DFT results

Compound; Symmetry; Method; Result
Y₆BS₅; C2/m; r2SCAN meta-GGA; "partial DOS of Y 4d states at E_F per eV and Y atom 0.54; partial DOS of B 2p states at E_F per eV and B atom 0.14; partial DOS of S 3p states at E_F per eV and S atom 0.060"
K₃Sm₂TbTe₆; C2/m; r2SCAN+rVV10 shifted to the HSE06 gap; "static index of refraction (electronic only) 2.51; ε_∞ 6.29; real part of the complex refractive index at 589 nm 2.83; long-wavelength refractive-index anisotropy 0.182; 589 nm birefringence 0.336; lowest photon energy with direct absorption coefficient α_dir ≥ 1 μm⁻¹ 2.76 eV"
Mn₂Rh₉Ir; P4/mmm; r2SCAN meta-GGA; formation energy per atom -0.15 eV per atom
AuTe2F; Cm; r2SCAN+rVV10; single-crystal elastic constant C46 9.5 GPa
La₃SbI₃; I4₁32; r2SCAN+rVV10; "magnitude of C_Q(Sb) 15.0 MHz; highest-frequency Sb NQR line 4.51 MHz; V_zz(I) 6.68 ×10²¹ V/m²; (V_xx − V_yy)/V_zz at the I site 0.07; magnitude of C_Q(I) 111 MHz; highest-frequency I NQR line 33.3 MHz"
YBi3Ti3O12; Pc; r2SCAN meta-GGA; "hole effective mass at 2° from the c* axis 1.9 mₑ; m_h* (∥ b) 2.5 mₑ; hole effective mass at 2 degrees from the crystallographic a direction 5.5 mₑ"
Rb₃NdV₂O₈; P3̄m1; r2SCAN meta-GGA; electron effective mass m* 1.50 mₑ
CuAlTeO₆; P4₂nm; r2SCAN meta-GGA; "per-atom electron population of the occupied Cu(3d) states 8.9; occupied Cu 3d band center relative to the valence band maximum -3.86 eV; per-atom electron population of the occupied Al(3p) states 0.6; occupied Al 3p band center relative to the valence band maximum -4.71 eV; per-atom electron population of the occupied Te(5s) states 0.7; occupied Te 5s band center relative to the valence band maximum -10.27 eV"
AgSn₂Sb; R3̄m; r2SCAN+rVV10; density of electronic states at ε_F 0.39 per eV per atom
Fr2KAm2Si4O14; Cmmm; r2SCAN meta-GGA; net magnetic moment μ 0.39 μB per atom
Hf₆BBi₂; P6̄2m; r2SCAN meta-GGA; "partial DOS of Hf 5d states at E_F per eV and Hf atom 0.39; partial DOS of B 2p states at E_F per eV and B atom 0.040; partial DOS of Bi 6s states at E_F per eV and Bi atom 0.002; partial DOS of Bi 6p states at E_F per eV and Bi atom 0.075"
Sr3ScCrO6; R-3c; r2SCAN+U; "avg. Bader charge (Sr) 1.58 e; avg. Bader charge (Sc) 2.00 e; avg. Bader charge (Cr) 1.77 e; avg. Bader charge (O) -1.42 e"
Sr₂CrPuO₆; P1̄; r2SCAN+U; "average QTAIM atomic volume of Sr 16.3 Å³; average QTAIM atomic volume of Cr 7.6 Å³; average QTAIM atomic volume of Pu 14.2 Å³; average QTAIM atomic volume of O 13.2 Å³"
Sc₂HfAs₂; P4/mbm; r2SCAN meta-GGA; formation energy per atom -1.17 eV per atom
C15H18ClF2NO; C2; r2SCAN + SOC; r²SCAN energy gap with spin-orbit interaction 4.08 eV
Ba2PdGa4Ge3; P-4m2; r2SCAN meta-GGA; "Re ε_r at 633 nm wavelength 0.74; absorptive part ε_2 of the complex permittivity for 633 nm light 22"
Hf₂IrAu₃; P4mm; r2SCAN meta-GGA; "interband ε_2 at 0.5 eV 27; interband ε_2 at 0.75 eV 16; interband ε_2 at 1 eV 13; interband ε_2 at 1.25 eV 14; interband ε_2 at 1.5 eV 12; interband ε_2 at 2 eV 15"
TaRh2; Pnma; r2SCAN meta-GGA; "per-atom electron population of the occupied Ta(5d) states 3.7; normalized first moment of the occupied Ta 5d projected density of states about E_F -3.59 eV; per-atom electron population of the occupied Rh(4d) states 8.3; normalized first moment of the occupied Rh 4d projected density of states about E_F -3.19 eV"
Eu₃VO₆; Cmc2₁; r2SCAN meta-GGA; "partial DOS of Eu 5d states at E_F per eV and Eu atom 0.074; partial DOS of Eu 4f states at E_F per eV and Eu atom 2.74; partial DOS of V 3d states at E_F per eV and V atom 0.59; partial DOS of O 2p states at E_F per eV and O atom 0.089"
Ti₂Ni₅Cu; I4/mmm; r2SCAN meta-GGA; "minimum Ni–Cu interatomic distance 2.53 Å; shortest Ni–Ni bond length 2.53 Å; minimum Ti–Ni interatomic distance 2.53 Å"
Ti3TaN2; Cmcm; r2SCAN meta-GGA; "reflectivity at 450 nm 50 %; reflectivity at 550 nm 51 %; reflectivity at 633 nm 53 %; reflectivity at 650 nm 53 %"
TaNb₂Ir; Ama2; r2SCAN meta-GGA; "Fermi-level density of states g(E_F) in the presence of SOC 0.46 per eV per atom; binding energy per atom relative to free atoms (SOC included) 7.18 eV per atom"
TiNi₂Pd₆; C2/m; r2SCAN meta-GGA; "saturation magnetization 0.17 T; spin polarization at E_F -60 %"
CrV₃(PO₄)₆; R3; r2SCAN+U; "average QTAIM atomic volume of Cr 7.5 Å³; average QTAIM atomic volume of V 6.1 Å³; average QTAIM atomic volume of P 2.8 Å³; average QTAIM atomic volume of O 15.4 Å³"
Na2MnGeSe4; I-4; HSE06 hybrid DFT; calculated bandgap 2.32 eV
Sc₄AgZnAl₂; R3̄m; r2SCAN meta-GGA; product of resistivity and electron mean free path along the least favourable axis 18.2 ×10⁻¹⁶ Ω m²
LiGdS₂; R3̄m; r2SCAN meta-GGA; "avg. Bader charge (Li) 0.91 e; avg. Bader charge (Gd) 1.92 e; avg. Bader charge (S) -1.42 e"
Ti4Ta2Nb2Mo; P-1; r2SCAN meta-GGA; "ω_p 3.88 eV; Fermi velocity v_F (rms) 2.82 ×10⁵ m/s; ρ_0λ product 10.0 ×10⁻¹⁶ Ω m²; plasma frequency along the direction where it is lowest 3.60 eV; maximum plasma energy ħω_p 4.31 eV; resistivity × MFP along the best axis 8.21 ×10⁻¹⁶ Ω m²"
LiBaB₃S₆; Cc; HSE06 hybrid DFT; calculated bandgap 3.84 eV
potassium germanium tribromide; P2₁/m; r2SCAN+rVV10; "average QTAIM atomic volume of K 22.1 Å³; average QTAIM atomic volume of Ge 21.9 Å³; average QTAIM atomic volume of Br 38.7 Å³"
Ba₂UAs₃; C2/m; r2SCAN+rVV10; "hole effective mass along a direction 4° from [101̄] 1.5 mₑ; hole effective mass along a direction 3° from [101] 2.3 mₑ; m_h* (∥ b) 3.5 mₑ"
LiSbP2O7; P21; r2SCAN meta-GGA; "per-atom electron population of the occupied Sb(5s) states 1.7; occupied Sb 5s band center relative to the valence band maximum -5.68 eV; per-atom electron population of the occupied Sb(5p) states 1.3; occupied Sb 5p band center relative to the valence band maximum -4.79 eV; per-atom electron population of the occupied P(3p) states 1.1; occupied P 3p band center relative to the valence band maximum -5.97 eV"